compound; space group; system; functional; remark; result
AlHf4C2As; P-6m2, hexagonal; on the lattice of Hf4SnC2As; LDA; -; density of states within about 0.2 eV of the Fermi level 0.432 states/eV per atom
B1 CdTe; -; +1.5% biaxial strain in the (111) plane, other dimensions held; LAK; -; "density of states within about 0.2 eV of the Fermi level 0.449 states/eV per atom; mean Fermi velocity 4.306 10⁵ m/s; energy relative to the unstrained cell 4.083 meV/atom; mean in-plane stress, positive in tension 1.469 GPa"
MoNa2F6; P-31m, trigonal; +1.5% biaxial strain in the (10-10) plane; LDA; -; "density of states within about 0.2 eV of the Fermi level 0.861 states/eV per atom; spin polarisation near the Fermi level 100 %; largest spin moment on one atom 1.613 μB"
Lu5Se4S; I4/mmm, tetragonal; -; HSE06; -; density of states within about 0.2 eV of the Fermi level 0.310 states/eV per atom
Sc4AsS4; I4/m, tetragonal; -; PBEsol; -; density of states within about 0.2 eV of the Fermi level 0.262 states/eV per atom
PtRh5TaTi; Pmm2, orthorhombic; -; PBEsol; -; "density of states within about 0.2 eV of the Fermi level 0.548 states/eV per atom; shear modulus (Hill average) 161.0 GPa; Young's modulus (Hill average) 405.0 GPa; Poisson's ratio (Hill average) 0.258; longitudinal speed of sound in a polycrystal 5.982 km/s; transverse speed of sound in a polycrystal 3.417 km/s"
InPd4Mn2P; R-3m, rhombohedral; -; PBEsol; -; "density of states within about 0.2 eV of the Fermi level 0.498 states/eV per atom; spin polarisation near the Fermi level -8.99 %; shear modulus (Hill average) 36.37 GPa; Young's modulus (Hill average) 101.1 GPa; elastic constant C11 217.9 GPa; elastic constant C12 139.7 GPa"
Mn4Nb2GeSi; P4/mmm, tetragonal; -; PBEsol; -; "density of states within about 0.2 eV of the Fermi level 0.934 states/eV per atom; spin polarisation near the Fermi level -48.86 %; shear modulus (Hill average) 97.94 GPa; Young's modulus (Hill average) 257.7 GPa; elastic constant C11 352.2 GPa; elastic constant C12 160.7 GPa"
ScCr5; C2/m; on the lattice of ScMo5; PBEsol; doubtful; "density of states within about 0.2 eV of the Fermi level 1.262 states/eV per atom; spin polarisation near the Fermi level -21.58 %; largest spin moment on one atom 2.058 μB"
MoTi3C4; R-3m, rhombohedral; -; PBEsol; -; "density of states within about 0.2 eV of the Fermi level 0.290 states/eV per atom; shear modulus (Hill average) 207.1 GPa; Young's modulus (Hill average) 502.6 GPa; elastic constant C11 566.9 GPa; elastic constant C12 141.7 GPa; elastic constant C13 169.3 GPa"
AgCo; P3m1, trigonal; -; PBEsol; -; "density of states within about 0.2 eV of the Fermi level 0.585 states/eV per atom; mean Fermi velocity 4.700 10⁵ m/s; spin polarisation near the Fermi level -48.28 %; largest spin moment on one atom 1.703 μB; magnetocrystalline anisotropy (positive for an easy axis) 0.109 meV/atom; magnetocrystalline anisotropy per volume (positive for an easy axis) 1.277 MJ/m³"
Pt6V2B; Fm-3m, cubic; -; r2SCAN+SOC; -; "density of states within about 0.2 eV of the Fermi level 0.888 states/eV per atom; largest spin moment on one atom 2.257 μB; largest orbital moment on one atom, in size 0.095 μB"
TiVInC; P63mc; -; HSE06; -; "density of states within about 0.2 eV of the Fermi level 0.328 states/eV per atom; shear modulus (Hill average) 112.5 GPa; Young's modulus (Hill average) 269.4 GPa; elastic constant C11 312.7 GPa; elastic constant C12 61.46 GPa; elastic constant C13 75.16 GPa"
Y3Ir; Cmcm; on the lattice of Y3Ni; r²SCAN; doubtful: the average over energy may be far from the value at the Fermi level itself, and can even change the other way; density of states within about 0.2 eV of the Fermi level 1.195 states/eV per atom
TiPtAl2; P4/mmm; -; PBEsol; -; "density of states within about 0.2 eV of the Fermi level 0.371 states/eV per atom; mean Fermi velocity 3.924 10⁵ m/s; shear modulus (Hill average) 62.76 GPa; Young's modulus (Hill average) 165.3 GPa; elastic constant C11 210.9 GPa; elastic constant C12 105.9 GPa"
AuPtRh2Mg4; R-3m, rhombohedral; -; PBEsol; -; density of states within about 0.2 eV of the Fermi level 0.178 states/eV per atom
Rh2MnIn; P4/mmm, tetragonal; -; SCAN; -; "density of states within about 0.2 eV of the Fermi level 0.468 states/eV per atom; mean Fermi velocity 4.070 10⁵ m/s; spin polarisation near the Fermi level 40.09 %; largest spin moment on one atom 3.903 μB"
HfZrAg8; C2/m; +1.2% uniaxial strain along [100]; PBEsol; -; "density of states within about 0.2 eV of the Fermi level 0.421 states/eV per atom; energy relative to the unstrained cell 0.839 meV/atom; uniaxial stress, positive in tension 1.334 GPa"
Sn6AgPd; R-3, rhombohedral; -; optPBE-vdW; -; density of states within about 0.2 eV of the Fermi level 0.456 states/eV per atom
CoZr2As2; P63/mmc, hexagonal; -; MS-PBEl; -; "density of states within about 0.2 eV of the Fermi level 0.254 states/eV per atom; largest spin moment on one atom 0.851 μB"
Mn4YLaSi4; Cmmm, orthorhombic; -; optB88-vdW; -; "density of states within about 0.2 eV of the Fermi level 0.637 states/eV per atom; spin polarisation near the Fermi level -16.34 %; largest spin moment on one atom 1.901 μB"
Ir2RuTiSi5; P3m1, trigonal; -; r2SCAN-L; -; density of states within about 0.2 eV of the Fermi level 0.466 states/eV per atom
NbHf4C4; I4/m, tetragonal; -2% biaxial strain in the (001) plane; LDA; -; density of states within about 0.2 eV of the Fermi level 0.457 states/eV per atom
InAu5; P-62m, hexagonal; -; OFR2; -; density of states within about 0.2 eV of the Fermi level 0.298 states/eV per atom